{"compound": "clean W(110)", "system": "trimethylaluminium adsorbed on a full inhibitor layer of bis(dimethylamino)dimethylsilane (bound by SiMe2(NMe2)2 → SiC4H12N* + C2H6N*; 1.3 per nm²), less one molecule per cell,, A = 1.48 nm² per cell", "method": "transition-state theory on r²SCAN+rVV10", "remark": "not checked against measurements; with estimated vibrations", "Arrhenius activation energy of molecular desorption (250 °C) [eV]": 2.20, "log10 of the prefactor of molecular desorption in s⁻¹ (250 °C)": 19.3, "log10 of the rate constant of molecular desorption in s⁻¹ (150 °C)": -6.9, "log10 of the rate constant of molecular desorption in s⁻¹ (250 °C)": -1.9, "log10 of the rate constant of molecular desorption in s⁻¹ (350 °C)": 1.5}
{"compound": "amorphous SiO2 with 4.1 OH/nm²", "system": "MoCl5 adsorbed on a full inhibitor layer of butanoic acid (bound by nPrCOOH + OH* → C4H7O2* + H2O; 3.4 per nm²), less one molecule per cell,, A = 1.45 nm² per cell", "method": "transition-state theory on HSE06-D3(BJ)//r²SCAN+rVV10", "remark": "not checked against measurements; one patch of a glass that a learned potential made; the slab has a lower form; with estimated vibrations", "Arrhenius activation energy of molecular desorption (400 °C) [eV]": 1.14, "log10 of the rate constant of molecular desorption in s⁻¹ (250 °C)": 6.7, "log10 of the rate constant of molecular desorption in s⁻¹ (400 °C)": 9.2, "log10 of the rate constant of molecular desorption in s⁻¹ (550 °C)": 10.8}
{"compound": "amorphous Si3N4 with 4.3 NH2 and 4.3 NH per nm²", "system": "H2O adsorbed on a full inhibitor layer of methanesulfonic acid (bound by MeSO3H + NH2* → CH3SO3* + NH3; 3.4 per nm²), 1.16 nm² cell", "method": "transition-state theory on HSE06-D3(BJ)//r²SCAN+rVV10", "remark": "r2SCAN+rVV10 missed its lab check on layers' densities and losses; one patch of a glass that a learned potential made; the slab has a lower form", "Arrhenius activation energy of molecular desorption (250 °C) [eV]": 0.45, "log10 of the rate constant of molecular desorption in s⁻¹ (150 °C)": 10.2, "log10 of the rate constant of molecular desorption in s⁻¹ (250 °C)": 11.2, "log10 of the rate constant of molecular desorption in s⁻¹ (350 °C)": 11.9, "log10 of the rate constant of molecular desorption in s⁻¹ (450 °C)": 12.4}
{"compound": "bare Mo(110)", "system": "MoO2Br2 adsorbed on a full inhibitor layer of acetic acid (bound by AcOH → C2H3O* + O* + ½ H2; 3.9 per nm²), less one molecule per cell,, 1.54 nm² cell", "method": "transition-state theory on rev-vdW-DF2//r²SCAN+rVV10", "remark": "not checked against measurements; with estimated vibrations", "Arrhenius activation energy of molecular desorption (400 °C) [eV]": 2.52, "log10 of the rate constant of molecular desorption in s⁻¹ (250 °C)": -6.1, "log10 of the rate constant of molecular desorption in s⁻¹ (400 °C)": -0.7, "log10 of the rate constant of molecular desorption in s⁻¹ (550 °C)": 2.7}
{"compound": "amorphous Al2O3 with 7.2 OH/nm²", "system": "Mo(CO)6 adsorbed on a full inhibitor layer of (dimethylamino)trimethylsilane (bound by SiMe3(NMe2) + H* → SiC3H9* + C2H7N; 2.7 per nm²), A = 1.11 nm² per cell", "method": "transition-state theory on r²SCAN+rVV10", "remark": "not checked against measurements; one patch of a glass that a learned potential made; the slab has a lower form; with estimated vibrations", "Arrhenius activation energy of molecular desorption (250 °C) [eV]": 0.51, "log10 of the prefactor of molecular desorption in s⁻¹ (250 °C)": 16.4, "log10 of the rate constant of molecular desorption in s⁻¹ (150 °C)": 10.3, "log10 of the rate constant of molecular desorption in s⁻¹ (250 °C)": 11.5, "log10 of the rate constant of molecular desorption in s⁻¹ (350 °C)": 12.3}
{"compound": "amorphous HfO2 with 6.7 OH/nm²", "system": "bis(ethylcyclopentadienyl)ruthenium adsorbed on a full inhibitor layer of acetic acid (bound by AcOH + OH* → C2H3O2* + H2O; 6.7 per nm²), A = 1.19 nm² per cell", "method": "transition-state theory on HSE06-D3(BJ)//r²SCAN+rVV10", "remark": "not checked against measurements; one patch of a glass that a learned potential made; with estimated vibrations", "Arrhenius activation energy of molecular desorption (250 °C) [eV]": 0.66, "log10 of the rate constant of molecular desorption in s⁻¹ (150 °C)": 10.4, "log10 of the rate constant of molecular desorption in s⁻¹ (250 °C)": 11.9, "log10 of the rate constant of molecular desorption in s⁻¹ (350 °C)": 12.9}
{"compound": "bare Ru(0001)", "system": "HfCl4 adsorbed on a full inhibitor layer of diethyl disulfide (bound by Et2S2 → 2 C2H5S*; 2.5 per nm²), 1.57 nm² cell", "method": "transition-state theory on r²SCAN+rVV10", "remark": "not checked against measurements; it binds more strongly between the inhibitors; rates may be too high at low temperature; the inhibitors move aside, over an unknown barrier; with estimated vibrations", "Arrhenius activation energy of molecular desorption (250 °C) [eV]": 0.76, "log10 of the prefactor of molecular desorption in s⁻¹ (250 °C)": 17.6, "log10 of the rate constant of molecular desorption in s⁻¹ (150 °C)": 8.5, "log10 of the rate constant of molecular desorption in s⁻¹ (250 °C)": 10.2, "log10 of the rate constant of molecular desorption in s⁻¹ (350 °C)": 11.4}
{"compound": "clean Cu(111)", "system": "RuO4 adsorbed on a full inhibitor layer of 1,2,4-triazole (bound by triazole → C2H2N3* + ½ H2; 5.4 per nm²), less one molecule per cell,, A = 1.48 nm² per cell", "method": "transition-state theory on rev-vdW-DF2//r²SCAN+rVV10", "remark": "not checked against measurements; the inhibitors move aside, over an unknown barrier; with estimated vibrations", "Arrhenius activation energy of molecular desorption (250 °C) [eV]": 2.27, "log10 of the rate constant of molecular desorption in s⁻¹ (150 °C)": -10.0, "log10 of the rate constant of molecular desorption in s⁻¹ (250 °C)": -4.9, "log10 of the rate constant of molecular desorption in s⁻¹ (350 °C)": -1.4}
{"compound": "bare TiN(100)", "system": "(2,4-dimethylpentadienyl)(ethylcyclopentadienyl)ruthenium adsorbed on a full inhibitor layer of bis(dimethylamino)dimethylsilane (bound by SiMe2(NMe2)2 → SiC4H12N* + C2H6N*; 1.1 per nm²), 1.78 nm² cell", "method": "transition-state theory on optB88-vdW//r²SCAN+rVV10", "remark": "not checked against measurements; its electronic state is in doubt; with estimated vibrations", "Arrhenius activation energy of molecular desorption (250 °C) [eV]": 0.76, "log10 of the rate constant of molecular desorption in s⁻¹ (150 °C)": 9.8, "log10 of the rate constant of molecular desorption in s⁻¹ (250 °C)": 11.6, "log10 of the rate constant of molecular desorption in s⁻¹ (350 °C)": 12.7}